Task: estimate the r2SCAN, Reuss's bound at 300 K result for NaScHfO4 (sodium scandium hafnium oxide) [#26].
Answer: bulk modulus in the Reuss approximation at T = 300 K from the r2SCAN meta-GGA 118.4 GPa